Calculated properties

LDA run on MgSnO2 (space group #99), at 4 GPa finished: electron band mass = 0.45 m0
PBE run on Sc2GaN3 (space group #164), constrained to the Sc2AlN3 lattice finished: electron band mass = 0.39 m0
PBEsol run on Al2B3N5 (space group #160), +3% [0001] uniaxial strain finished: electron band mass = 0.46 m0
r2SCAN+D3(BJ) run on H2SeO4 (space group #19) finished: electron band mass = 0.62 m0
PBE+D3(BJ) run on Sn3GeSi2N8 (space group Pm), +1.6% biaxial strain in the (010) plane finished: electron band mass = 0.22 m0
PBE+D4 run on CdHgZn3Te5 (space group #8), +1% [001] uniaxial strain finished: electron band mass = 0.05 m0
PBEsol run on Mg2STe (space group #156) finished: electron band mass = 0.22 m0
PBE+D3(BJ) run on B2NP (space group #25), at 1.5 GPa (remark: doubtful: the gap is so narrow that the bands may be inverted) finished: electron band mass = 0.57 m0